{"compound": "dissociation of adsorbed MoOCl4 into adsorbed MoOCl3 and Cl on CO-precovered Mo(321) (7.2 CO per nm²)", "system": "1.11 nm² surface supercell", "method": "harmonic transition-state theory on r2SCAN+rVV10//rev-vdW-DF2", "remark": "the same calculation in rev-vdW-DF2 missed its lab check on clean surfaces' barriers; the layer rearranges into a higher form than its reference, and a lower one may exist; it may split as it lands; may be too fast, as any rise to the separated fragments isn't counted", "lg(k_fwd/s⁻¹) at 200 °C": 8.9, "lg(k_fwd/s⁻¹) at 300 °C": 9.6, "lg(k_fwd/s⁻¹) at 400 °C": 10.1}
{"compound": "dissociation of adsorbed NH3 into adsorbed NH2 and H on CH3-precovered Ru(0001) (6.9 CH3 per nm²)", "system": "1.02 nm² surface supercell", "method": "harmonic transition-state theory on rev-vdW-DF2", "remark": "this method missed its lab check on clean surfaces' barriers", "lg(k_fwd/s⁻¹) at 200 °C": 3.5, "lg(k_fwd/s⁻¹) at 300 °C": 5.2, "lg(k_fwd/s⁻¹) at 400 °C": 6.5, "lg(k_rev/s⁻¹) at 300 °C, site-normalised, unit coverages": 6.6, "log10(reaction probability per collision from the gas) at 300 °C, site blocking by the layer ignored": -4.4}
{"compound": "surface reaction RhH(CO)4_ads → Rh(CO)4_ads + H_ads on single-crystal Rh(111)", "method": "harmonic transition-state theory on r2SCAN+rVV10//rev-vdW-DF2", "remark": "the same calculation in rev-vdW-DF2 missed its lab check on barriers; a bond is so stretched that an adsorbate may be little more than its pieces; it probably has a faster way to split; the slab's lower magnetic state isn't used", "lg(k_fwd/s⁻¹) at 200 °C": 12.6, "lg(k_fwd/s⁻¹) at 300 °C": 12.7, "lg(k_fwd/s⁻¹) at 400 °C": 12.8}
{"compound": "Si2Cl6* → SiCl2SiCl3* + Cl* on tetragonal MoSi2(112), Si-terminated, 1.8 C6H6 nm⁻² precoverage", "system": "1.65 nm² surface supercell", "method": "harmonic transition-state theory on optB88-vdW//rev-vdW-DF2", "remark": "the same calculation in rev-vdW-DF2 missed its lab check on clean surfaces' barriers; may be too fast, as any rise to the separated fragments isn't counted", "lg(k_fwd/s⁻¹) at 200 °C": 5.4, "lg(k_fwd/s⁻¹) at 300 °C": 6.6, "lg(k_fwd/s⁻¹) at 400 °C": 7.5, "log10(reaction probability per collision from the gas) at 300 °C, site blocking by the layer ignored": -2.2}
{"compound": "reaction Ru(dmbd)(CO)3* → Ru(dmbd)(CO)2* + CO* on Al-terminated RuAl(100) precovered with 22.3 Ru per nm²", "system": "1.61 nm² cell, dmbd: 2,3-dimethylbutadiene", "method": "harmonic transition-state theory on r2SCAN+rVV10//rev-vdW-DF2", "remark": "the same calculation in rev-vdW-DF2 missed its lab check on clean surfaces' barriers; may include the slab's own magnetism; an adsorbed state may be short-lived; it may split as it lands; the search may have missed a lower arrangement of the layer; may be too fast, as any rise to the separated fragments isn't counted", "lg(k_fwd/s⁻¹) at 200 °C": 11.9, "lg(k_fwd/s⁻¹) at 300 °C": 12.1, "lg(k_fwd/s⁻¹) at 400 °C": 12.3}
{"compound": "dissociation of adsorbed CH3CH2I into adsorbed CH3CHI and H on CH2CHCH2-precovered Ir(111) (2.9 CH2CHCH2 per nm²)", "system": "1.03 nm² surface supercell", "method": "harmonic transition-state theory on optB88-vdW//rev-vdW-DF2", "remark": "the same calculation in rev-vdW-DF2 missed its lab check on clean surfaces' barriers; the layer rearranges into a higher form than its reference, and a lower one may exist", "lg(k_fwd/s⁻¹) at 200 °C": 1.2, "lg(k_fwd/s⁻¹) at 300 °C": 3.1, "lg(k_fwd/s⁻¹) at 400 °C": 4.4, "lg(k_rev/s⁻¹) at 300 °C, site-normalised, unit coverages": 3.3}
{"compound": "reaction Cu(acac)* + H* → Cu* + Hacac* on Al/Cu-terminated η2-CuAl(001) (axes b < c < a)", "system": "Hacac: acetylacetone (enol), acac: acetylacetonate", "method": "harmonic transition-state theory on rev-vdW-DF2", "remark": "this method missed its lab check on barriers; the saddle is only one stage's, and another may be higher; DFT didn't follow the whole path", "common logarithm of the rate constant of the forward reaction in s⁻¹ per site, at 200 °C and unit coverages": -3.7, "common logarithm of the rate constant of the forward reaction in s⁻¹ per site, at 300 °C and unit coverages": -0.8, "common logarithm of the rate constant of the forward reaction in s⁻¹ per site, at 400 °C and unit coverages": 1.2, "lg(k_rev/s⁻¹) at 300 °C, site-normalised, unit coverages": 2.8}
{"compound": "the reaction Al(CH3CH(CH2)CH3)2(Me-amd)* → Al(CH3CH(CH2)CH3)2* + Me-amd* on Al/Cu-terminated θ-CuAl2(101)", "system": "Me-amd: N,N'-dimethylacetamidinate", "method": "harmonic transition-state theory on RPBE//rev-vdW-DF2", "remark": "the reactant is unbound in this method, so this means little", "lg(k_fwd/s⁻¹) at 200 °C": 10.9, "lg(k_fwd/s⁻¹) at 300 °C": 11.4, "lg(k_fwd/s⁻¹) at 400 °C": 11.8}